DFT results

## rhombohedral In4N2PSb (R3m)
r2SCAN+rVV10 results
crystal density: 6.132 g/cm3
mean nearest-neighbour distance: 2.335 Å
lattice parameter a: 3.567 Å
cell parameter along the c axis: 47.19 Å
In-site bond distance averaged over the first neighbor shell: 2.264 Å

## rhombohedral Co2PtAl4 (R-3m), ordered R-3m structure with 50% unlike-atom pairs
r2SCAN results
crystal density: 7.330 g/cm3
mean nearest-neighbour distance: 2.434 Å
lattice parameter a: 4.079 Å
cell parameter along the c axis: 39.70 Å

## tetragonal P2S2Te (I4/mmm)
r2SCAN results
crystal density: 4.211 g/cm3
mean nearest-neighbour distance: 2.582 Å
lattice parameter a: 4.199 Å
cell parameter along the c axis: 11.35 Å
average distance from the P site to its 4 nearest neighbors: 2.366 Å

## monoclinic InSbP2O8 (C2/m)
HSE06 results
crystal density: 3.845 g/cm3
mean nearest-neighbour distance: 1.666 Å
lattice parameter a: 8.235 Å
b-axis lattice constant: 5.187 Å
cell parameter along the c axis: 8.631 Å
lattice angle β of the conventional cell: 92.01 degrees

## Zr2SnSSe5 (Cm)
r2SCAN+D3(BJ) results
crystal density: 5.229 g/cm3
mean nearest-neighbour distance: 2.633 Å
lattice parameter a: 6.578 Å
b-axis lattice constant: 11.33 Å
cell parameter along the c axis: 6.204 Å
lattice angle β of the conventional cell: 90.52 degrees

## triclinic BaNa2GeSSe3 (P1)
HSE06 results
crystal density: 3.958 g/cm3
mean nearest-neighbour distance: 2.528 Å
lattice parameter a: 6.433 Å
b-axis lattice constant: 6.504 Å
cell parameter along the c axis: 6.740 Å
average distance from the Na site to its 5 nearest neighbors: 3.031 Å

## rhombohedral ordered Sn0.5Si0.5O2 (R3m)
HSE06 results
remark: doubtful: the cells may differ in a second way, such as a distortion that only some of them made, so their differences needn't come from the stated change
crystal density: 3.029 g/cm3

## trigonal Au2In2Bi (P-3m1)
r2SCAN results
crystal density: 10.99 g/cm3
mean nearest-neighbour distance: 2.834 Å
lattice parameter a: 4.584 Å
cell parameter along the c axis: 6.913 Å
average distance from the Bi site to its 6 nearest neighbors: 3.096 Å

## triclinic CdBiAsO5 (P-1)
HSE06 results
crystal density: 6.625 g/cm3
mean nearest-neighbour distance: 1.860 Å
lattice parameter a: 5.537 Å
b-axis lattice constant: 7.030 Å
cell parameter along the c axis: 7.109 Å
average distance from the Cd site to its 6 nearest neighbors: 2.336 Å

## Ba2SrSn3O9 (Cmmm)
PBEsol results
crystal density: 6.904 g/cm3
mean nearest-neighbour distance: 2.215 Å
lattice parameter a: 5.807 Å
b-axis lattice constant: 17.41 Å
cell parameter along the c axis: 4.104 Å
average distance from the Sn site to its 6 nearest neighbors: 2.052 Å

## tetragonal Hf2FePdP2 (P-4m2)
r2SCAN results
crystal density: 9.811 g/cm3
mean nearest-neighbour distance: 2.458 Å
lattice parameter a: 4.026 Å
cell parameter along the c axis: 6.069 Å
average distance from the Fe site to its 8 nearest neighbors: 2.437 Å

## Nb4Mo3Ni2 (P-3m1)
r2SCAN results
crystal density: 9.144 g/cm3
mean nearest-neighbour distance: 2.650 Å
lattice parameter a: 4.432 Å
cell parameter along the c axis: 8.292 Å
average distance from the Ni site to its 8 nearest neighbors: 2.725 Å

## tetragonal Fe3CoPtNi (P4mm)
PBEsol results
crystal density: 11.21 g/cm3
mean nearest-neighbour distance: 2.456 Å
lattice parameter a: 2.969 Å
cell parameter along the c axis: 8.065 Å
average distance from the Pt site to its 14 nearest neighbors: 2.736 Å

## trigonal CdHfF6 (P-3)
PBEsol results
crystal density: 5.261 g/cm3
mean nearest-neighbour distance: 2.037 Å
lattice parameter a: 5.754 Å
cell parameter along the c axis: 13.37 Å

## tetragonal TaNi5Al4 (P4/mmm)
r2SCAN results
crystal density: 7.939 g/cm3
mean nearest-neighbour distance: 2.489 Å
lattice parameter a: 2.824 Å
cell parameter along the c axis: 15.27 Å
Ni-site bond distance averaged over the first neighbor shell: 2.581 Å

## Li6H2ClF3 (Cm)
HSE06 results
crystal density: 1.856 g/cm3
mean nearest-neighbour distance: 1.995 Å
lattice parameter a: 15.41 Å
b-axis lattice constant: 2.978 Å
cell parameter along the c axis: 5.517 Å
lattice angle β of the conventional cell: 105.8 degrees